Compound  Symmetry  Case  Method  Remark  Result
SiH₂I₂ on Si-terminated CoSi₂(111) with 9.0 Cl atoms per nm² preadsorbed  -  simulation cell of 1.12 nm² in the surface plane  rev-vdW-DF2  the surface itself rearranges; may include a further rebuilding of the surface  net Bader charge on the adsorbate 0.04 e; work function change on adsorption -0.07 eV; highest harmonic wavenumber of the adsorbate 2196 cm-1
the reaction Si3H8* → SiH3SiHSiH3* + H* on Si-terminated NiSi2(111) precovered with 15.6 Ni per nm²  -  1.15 nm² cell  rev-vdW-DF2  not checked against measurements; an adsorbate has partly split; it may split as it lands; the surface itself rearranges; an adsorbed state may be short-lived  reaction energy (each species adsorbed separately) 0.42 eV
BN  F4̄3m, No. 216  C_N–Vac_B center, charge -1, spin 1/2, about Cs symmetry, nucleus: N with 3 B at 1.50 to 1.52 Å, with the most spin, mean of 2 alike  PBEsol on HSE06 geometries  -  isotropic ¹⁴N hyperfine coupling a 32.5 MHz; axial ¹⁴N hyperfine coupling b (A∥ = a + 2b) 19.6 MHz; quadrupole coupling eQVzz/h of ¹⁴N 0.59 MHz; net spin on the atom (in its Voronoi cell) 0.372 electrons
amorphous InZnO_x (In/Zn = 1/1)  -  In atom (neighbours O at 2.08, 2.09, 2.12 and 2.35 Å; H at 1.91 Å; nearest metal Zn at 3.03 Å; 1.91 Å from the defect) at an O vacancy holding one H (charge 0; as H on metal; the missing O was bonded to 1 In and 2 Zn; nearest metals Zn at 1.6 Å, In at 2.1 Å, Zn at 2.3 Å, In at 2.9 Å and Zn at 3.4 Å)  r2SCAN meta-GGA  a learned potential made the glass; this form is never the stable one in HSE06  net s spin on the atom (in its PAW sphere) 0.007 electrons; net p spin on the atom (in its PAW sphere) 0.009 electrons; net d spin on the atom (in its PAW sphere) 0.002 electrons
a shorted capacitor of polar (Pca21) Hf0.5Zr0.5O2 (001) between N-ended TiN(111) electrodes  -  8 cation planes thick, ordered alloy, rock-salt TiN strained to fit the film, abrupt single-domain model, polarization counted from cubic fluorite, with 1/2 H added for each outermost cation at its top interface, polarized away from the top interface  TASK on r²SCAN+rVV10 geometries  the same calculation in HSE06 missed its lab check; an electrode reconstructed  electron barrier (interface that the polarization points away from) 2.40 eV; electron barrier (interface that the polarization points toward) 4.84 eV; hole barrier (interface that the polarization points away from) 3.00 eV; hole barrier (interface that the polarization points toward) 0.56 eV
bilayer of SnSSe (Se-Sn-S from the bottom) on SnSSe (S-Sn-Se from the bottom) in AbC AbC stacking  -  atomic planes listed from the bottom, A/B/C for anions and a/b/c for cations  rev-vdW-DF2  not checked against measurements  interlayer shear mode of rigid layers 18.7 cm-1; interlayer breathing mode of rigid layers 28.7 cm-1
Cd adatom on a free-standing GaSe monolayer containing a single top-layer Se vacancy  -  -  rev-vdW-DF2 on r²SCAN+rVV10 geometries  the same calculation in r2SCAN+rVV10 missed its lab check  energy relative to the free atom (at the transition state for passing through) 1.30 eV; energy relative to an adatom on the pristine sheet (at the transition state for passing through) 1.42 eV
Nb₂N  P3̄1m, No. 162  Au diffusion via vacancies, Nb-substitutional, in a pair with V_Nb, rich limits at Δμi = 0 or zero vacancy formation energy, whichever is reached first, without other compounds  RPBE on r²SCAN geometries  the same calculation in r2SCAN missed its lab check; diffusion in real samples may be far faster  activation energy of diffusion with equilibrium vacancies (Nb-rich) 5.41 eV; activation energy of diffusion with equilibrium vacancies (N-rich) 4.19 eV